Simulation summary

optB88-vdW predicts that BaCu2SiTe4 [I222] (remark: doubtful: it includes the strain energy of another functional's geometry) has a formation energy of -0.42 eV/atom.
MACE-MPA-0 (machine-learned potential) gives Au2SrO2 [I41/amd] a formation energy of -1.21 eV/atom.
GGA-PBEsol predicts that FeRbF6 [R-3] has a formation energy of -2.15 eV/atom.
r²SCAN gives Cu5Ge [C2/m] a formation energy of 0.01 eV/atom.
r²SCAN predicts that CdHgZn2S4 [Aem2] has a formation energy of -0.73 eV/atom.
r²SCAN+rVV10 predicts that V2Ti4Ge5 [Ibam] (remark: doubtful: it includes the strain energy of another functional's geometry) has a formation energy of -0.68 eV/atom.
MACE-MPA-0 (machine-learned potential) predicts that Pt3ReSc2Si4 [P-4m2] has a formation energy of -0.87 eV/atom.
vdW-DF2 gives SnHfS2Te2 [P-3m1] a formation energy of -0.59 eV/atom.
HSE predicts that AuSr2SbO6 [C2/m] has a formation energy of -1.83 eV/atom.
LAK predicts that BaSrSb [I4/mmm] (remark: doubtful: it includes the strain energy of another functional's geometry) has a formation energy of -0.88 eV/atom.
HSE gives Ni3PdSc4 [R-3m] (remark: doubtful: it includes the strain energy of another functional's geometry) a formation energy of -0.64 eV/atom.
r²SCAN+D3(BJ) predicts that ZrTiSe4 [P2/m] has a formation energy of -1.42 eV/atom.
r²SCAN predicts that Zr8Ir5RhCo2 [Cm] has a formation energy of -0.76 eV/atom.
r²SCAN predicts that Zn2Co3Si [P-3m1] has a formation energy of -0.16 eV/atom.
r²SCAN gives Li3AsSSe3 [Amm2] (Cm order with 42% unlike pairs) a formation energy of -0.71 eV/atom.
r²SCAN predicts that InLiNaSbS4 [P2/m] has a formation energy of -0.92 eV/atom.
MACE-MPA-0 (machine-learned potential) predicts that CrNi3 [Pmmm] has a formation energy of 0.02 eV/atom.
r²SCAN predicts that ordered Hg0.2Zn0.8Se0.2Te0.8 [Cm] has a formation energy of -0.52 eV/atom.
HSE predicts that Ta3MoCo2Cu2 [P4mm] has a formation energy of 0.08 eV/atom.
GGA-PBEsol predicts that PtAgSr6 [P3] has a formation energy of -0.29 eV/atom.
rVV10 predicts that C2H6N4S2 [P21/c] has a formation energy of -0.03 eV/atom.
TM predicts that Mo2RuSiN2 [P4mm] has a formation energy of -0.29 eV/atom.
LDA predicts that MoCsSO6 [P312] (remark: doubtful: it includes the strain energy of another functional's geometry) has a formation energy of -1.85 eV/atom.
GGA-PBEsol predicts that HgAg2SiS2Te2 [C2] has a formation energy of -0.19 eV/atom.